AlInPSb (Pmm2, No. 25), -1.5% (010) biaxial strain by PBEsol+D3 => theoretical energy band gap 0.00 eV
ordered Hf0.25Zr0.75O2 (Amm2, No. 38), -1.5% (001) biaxial strain by DFT (PBEsol) => theoretical energy band gap 4.16 eV